Simulation summary

Task: estimate the optB88-vdW on rev-vdW-DF2 geometries result for an ordered monolayer of the carboxylic acid C7H5F9O2 (R-COOH → RCOO* + ½ H2, R = 1H,1H,2H,2H-perfluorohexyl) on clean Mo(110) single-crystal surface (3.58 × 10¹⁴ molecules/cm², 1 per cell) (remark: not checked against measurements; noisy by about 0.05 eV).
Answer: bare-surface work function Φ0 4.85 eV

Task: estimate the r2SCAN+rVV10 on rev-vdW-DF2 geometries result for an ordered monolayer of the amine C6H7N (R-NH2 → RNH2*, R = phenyl) on clean Pt(111) single-crystal surface (5 × 10¹⁴ molecules/cm², 2 per cell) (remark: not checked against measurements).
Answer: bare-surface work function Φ0 5.83 eV

Task: estimate the BEEF-vdW on rev-vdW-DF2 geometries result for an ordered monolayer of the alcohol C8H18O (R-OH → RO* + ½ H2, R = octyl) on bare Al(111) (4.15 molecules per nm², 2 per cell) (remark: not checked against measurements).
Answer: bare-surface work function Φ0 4.28 eV

Task: estimate the optB88-vdW on rev-vdW-DF2 geometries result for an ordered monolayer of the carboxylic acid C9H18O2 (R-COOH → RCOO* + ½ H2, R = octyl) on bare Re(0001) (3.81 molecules per nm², 1 per cell) (remark: not checked against measurements; noisy by about 0.05 eV).
Answer: bare-surface work function Φ0 5.27 eV

Task: estimate the rev-vdW-DF2 result for an ordered monolayer of the amine C4H11N (R-NH2 → RNH2*, R = butyl) on bare Ir(111) (3.93 molecules per nm², 1 per cell) (remark: not checked against measurements).
Answer: bare-surface work function Φ0 5.78 eV

Q: What does BEEF-vdW on rev-vdW-DF2 geometries give for an ordered monolayer of the phosphonic acid C8H19O3P (R-PO(OH)2 → RPO3H* + H*, R = octyl, H* on a surface anion) on uncoated RuO₂(110) substrate (5.1 × 10¹⁴ molecules/cm², 2 per cell) (remark: not checked against measurements; r2SCAN+rVV10's magnetism here may be an artefact)?
A: The bare-surface work function Φ0 is 5.78 eV.

Q: What does r2SCAN+rVV10 on rev-vdW-DF2 geometries give for an ordered monolayer of the carboxylic acid C12H24O3 (R-COOH → RCOO* + ½ H2, R = 11-hydroxyundecyl) on bare Ta(110) (5.21 molecules per nm², 2 per cell) (remark: not checked against measurements)?
A: The bare-surface work function Φ0 is 5.00 eV.

Task: estimate the rev-vdW-DF2 result for an ordered monolayer of the amine C4H11N (R-NH2 → RNH2*, R = butyl) on bare CoSi2(111), ending in a Si-Co-Si trilayer (5.47 × 10¹⁴ molecules/cm², 2 per cell) (remark: not checked against measurements).
Answer: bare-surface work function Φ0 5.31 eV

Task: estimate the optB88-vdW on rev-vdW-DF2 geometries result for an ordered monolayer of the amine C6H7N (R-NH2 → RNH2*, R = phenyl) on clean Ti(0001) single-crystal surface (3.85 × 10¹⁴ molecules/cm², 2 per cell) (remark: not checked against measurements; r2SCAN+rVV10's magnetism here may be an artefact; noisy by about 0.05 eV).
Answer: bare-surface work function Φ0 4.58 eV

Task: estimate the optB88-vdW on rev-vdW-DF2 geometries result for an ordered monolayer of the alkyne C12H5F17 (R-C≡CH → RCC* + ½ H2, R = 1H,1H,2H,2H-perfluorodecyl) on clean Au(111) single-crystal surface (3.43 × 10¹⁴ molecules/cm², 1 per cell) (remark: not checked against measurements; noisy by about 0.05 eV; without the herringbone reconstruction).
Answer: bare-surface work function Φ0 5.49 eV

Q: What does BEEF-vdW on rev-vdW-DF2 geometries give for an ordered monolayer of the amine C4H11N (R-NH2 → RNH2*, R = butyl) on clean Cu(110) single-crystal surface (5.58 × 10¹⁴ molecules/cm², 1 per cell) (remark: not checked against measurements)?
A: The bare-surface work function Φ0 is 4.65 eV.

Task: estimate the optB88-vdW on rev-vdW-DF2 geometries result for an ordered monolayer of the carboxylic acid C13H10O2 (R-COOH → RCOO* + ½ H2, R = biphenyl-4-yl) on bare Rh(111) (4.02 molecules per nm², 2 per cell) (remark: not checked against measurements; noisy by about 0.05 eV).
Answer: bare-surface work function Φ0 5.45 eV